Scandium incorporated on the indium sublattice (Sc_In) (site 1 of 2) in epsilon-indium monoselenide (1 out of 16) was studied in rVV10, where its calculated gap between the highest occupied and lowest unoccupied levels equals 0.000 eV.
Within mBEEF, a neutral germanium antisite on the gallium site (Ge_Ga) in Ca5GaGe2 (I4/mcm) (32-atom supercell) (remark: doubtful: the average over energy may be far from the value at the Fermi level itself, and can even change the other way) is found to have a mean density of states in a window of roughly ±0.4 eV centred on EF of 0.523 states/eV per atom.
A neutral silver interstitial (Ag_i) in Ag5F3Br2 (C2/m) (supercell size: 30 atoms, reference: pure elements) was studied in r2SCAN+D3(BJ) (remark: doubtful: it includes the strain energy of another functional's geometry), where its E_form equals 1.0 eV.
a (1 0 0)-oriented NaSr3Sb2H surface (Immm) (4.7 Å thick) was studied in DFT (r2SCAN), where its electron affinity (EA) equals 1.4 eV.
A sheet of Sr2CaI6 (C2/m) (layer count 1) was studied in PET-MAD-S 1.6+D3(BJ) (machine-learned potential), where its energy of cleavage equals 0.2 J/m2.
PdPtGe2S8 (C2/m) was studied in HSE06+D3, where its calculated bandgap energy equals 1.2 eV.
Within PET-OMat-S+D3(BJ) (machine-learned potential), arsenic incorporated on the sulfur sublattice (As_S) (site 2 of 2) in ordered HfS0.8Se1.2 (P-1) (1 out of 8) is found to have a substitution energy of 2.6 eV.
Within GW (G₀W₀@r2SCAN), thortveitite-type indium germanate (C2/m) is found to have a calculated max. energy gap near EF of 3.999 eV and a calculated gap between the highest occupied and lowest unoccupied levels of 3.999 eV. In the lab, it shows a band gap of 4.43 eV.
Silicon incorporated on the aluminum sublattice (Si_Al) (site 1 of 3) in Ag4Al3 (I4mm) (1 out of 15) was studied in DFT (r2SCAN) (remark: doubtful), where its mean density of states in a window of roughly ±0.4 eV centred on EF equals 0.314 states/eV per atom.
Within PET-MAD-S 1.6 (machine-learned potential), a (1 0 0)-oriented Pd8SnAs2 surface (P-1) (13.4 Å thick) is found to have a specific surface energy of 1.2 J/m2.
Within DFT (r2SCAN), Mg4GaSn5 (P4/mmm) is found to have a lattice parameter along the a axis of 3.336 Å, a lattice parameter c of 21.05 Å, a calculated density of 5.393 g/cm3, a nearest-neighbor distance averaged over all atoms of 3.157 Å and a shortest interatomic distance of 3.150 Å.
TiMo3S8 (Pmm2) was studied in rVV10, where its mean density of states in a window of roughly ±0.4 eV centred on EF equals 0.330 states/eV per atom.
ordered PbSe0.5Te0.5 (P4/nmm) was studied in PET-OMat-S (machine-learned potential), where its atomic volume equals 33 Å³ per atom.
Within DFT-PBEsol, a neutral tin antisite on the palladium site (Sn_Pd) in SrPdSn3 (I4mm) (25-atom supercell) is found to have a mean density of states in a window of roughly ±0.4 eV centred on EF of 0.356 states/eV per atom.
Within DFT (r2SCAN), a (1 0 0)-oriented Zr2Nb surface (P4/nmm) (8.3 Å thick) is found to have a nearest-neighbor distance averaged over all atoms of 2.894 Å, a z_max − z_min of the slab's atomic positions of 6.530 Å and a shortest interatomic distance of 2.616 Å.
The (0001) surface of Al4HfZr2C6 (R-3m) (16.3 Å film) was studied in HSEsol (remark: doubtful: it includes the strain energy of another functional's geometry), where its specific surface energy equals 1.3 J/m2.
Within optB88-vdW, the (010) surface of Zr2AlSi2 (C2/c) (7.8 Å film) (remark: doubtful: the k-mesh, or the interpolation on it, may be too coarse) is found to have a workfunction of 3.7 eV.
ordered Rb0.5K2.5As (P3m1) was studied in hybrid DFT (HSE06) (remark: doubtful: it includes the strain energy of another functional's geometry), where its ΔEf equals -0.4 eV per atom.
The (110) surface of CaPb (P4/mmm) (5.0 Å film) was studied in hybrid DFT (HSE06) (remark: doubtful: it includes the strain energy of another functional's geometry), where its specific surface energy equals 0.5 J/m2.
The (010) surface of Hf2WTiO8 (Imm2) (10.1 Å film) was studied in hybrid DFT (HSE06) (remark: doubtful), where its calculated bandgap energy equals 0.4 eV.
Al4Nb3C6 (R-3m) was studied in hybrid DFT (HSE06), where its mean density of states in a window of roughly ±0.4 eV centred on EF equals 0.178 states/eV per atom.
Within DFT (r2SCAN), a (1 0 0)-oriented HfTi4MoN6 surface (C2/m) (4.5 Å thick) is found to have a nearest-neighbor distance averaged over all atoms of 1.964 Å, a z_max − z_min of the slab's atomic positions of 3.216 Å and a shortest interatomic distance of 1.893 Å.
Within HISS, the (100) surface of Zn2NI (Pnma) (9.5 Å film) is found to have a calculated minimum vertical band gap of 2.882 eV.
Within hybrid DFT (HSE06), KRb5Au2Br4 (C2/m) is found to have a mean interatomic distance between rubidium and its 6 nearest neighbouring atoms of 3.505 Å and a mean interatomic distance between potassium and its 6 nearest neighbouring atoms of 3.425 Å.